DFT results

At the HSE06 level, a Si dangling bond (backed by two Si and one O) with As in place of the Si near the interface of HfO2 on Si(001) (0.5 Å into the Si from interface 1, the upper (001) face of Si against HfO2) (remark: one site in one model; not checked against measurements) shows a passivation reaction energy (negative if exothermic) exchanging atoms with grey As and Si (Fermi level at mid-gap of Si) of -0.15 eV. At the HSE06 level, the HfSiO4/Si(001) interface with As substituting the Si of a dangling bond backed by two Si and one O (distance from interface 2 0.6 Å, within Si, underside (001) face adjoining HfSiO4) (remark: one site in one model; not checked against measurements) shows a passivation reaction energy (negative if exothermic) exchanging atoms with grey As and Si (Fermi level at mid-gap of Si) of -0.09 eV.